{"compound": "HfO₈Si₃", "space_group": "No. 42", "method": "DFT-PBE", "mean atomic volume [A^3/atom]": 20.6}